Calculated properties

Calculations on an In atom (bonded to 6 O; 3.03 Å from the defect) at an O vacancy with one H 3.7 Å away (charge -1; as H on metal; the missing O was bonded to 2 In and 2 Zn; the metals nearest to the vacant site are Zn at 1.8 Å, In at 2.0 Å, Zn at 2.3 Å, In at 2.7 Å and In at 3.4 Å) in amorphous mixed oxide of indium, gallium and zinc in the atomic proportions 5:1:6 with DFT-r2SCAN (remark: such values missed their lab check, which had only other elements; a learned potential made the glass; it may ionize in a larger cell; metals trap two of the electrons, and in HSE06 such forms are almost never as stable as charge +1) yield a C_Q(¹¹⁵In) of 173 MHz and a η$_Q$ of 0.57. Calculations on a substitutional beryllium impurity at the aluminum site in V$_2$AlC (#194) with optB86b-vdW on r²SCAN geometries (remark: not checked against measurements) yield a dissolution energy of Be with elemental bulk Be and Al as reference states of 0.99 eV. Calculations on nitrogen on the boron site in h-BN (at the measured lattice, charge -1, spin 1/2, about Cs symmetry, nucleus: B with 3 N at 1.38 to 1.48 Å, 2.84 Å from the atom with the most spin, mean of 2 alike) with r²SCAN on HSE06 geometries (remark: a lower, rearranged state exists; in a test radical the isotropic part was over 25% off the all-electron value) yield an isotropic hyperfine parameter a for ¹¹B of -3.22 MHz and an A$_{dip}$(¹¹B) (A∥ = A$_{iso}$ + 2A_dip) of -1.40 MHz. With DFT-r2SCAN, we obtain for W-for-Al substitution at the coincidence-site-lattice interface of RuAl(110) with O-terminated α-quartz SiO$_2$(0001) (one solute per 1.26 nm² of interface, lattice-matched at 10:6 surface cells with a 0° twist, mismatch strain of 1.1% and -1% taken up by SiO$_2$) (remark: not checked against measurements; an idealized interface, with no sites tried inside the SiO2; the partner has distorted; may not be fully relaxed; the host has moments that may be an artifact; the interface was relaxed in a higher electronic state) a minimum segregation energy over all sites, relative to a substitutional site in bulk RuAl (negative if bound) of 0.70 eV.